Computed values

- reduced-density amorphous InGaZnO4 (ρ = 5.53 g cm⁻³), In atom (bonded to 6 O; to 4 O without the defect; 2.63 Å from the defect) at interstitial H (charge -1; as a hydroxyl; nearest metals Ga at 2.4 Å, In at 2.6 Å, In at 2.8 Å, Ga at 2.8 Å and In at 2.8 Å): r²SCAN (remark: such values missed their lab check, which had only other elements; a learned potential made the glass; the structure isn't a minimum in HSE06; metals trap two of the electrons, and in HSE06 such forms are almost never as stable as charge +1; includes a lasting rearrangement of the glass) ¹¹⁵In quadrupolar coupling constant C_Q 174 MHz, electric-field-gradient (EFG) asymmetry η 0.64